[r2SCAN+U] La2NiHfO6 [P21/c], (112) surface: specific surface energy = 1.29 J m-2
[r²SCAN] Li2CaSiO4 [I-42m], (100) surface: specific surface energy = 1.18 J m-2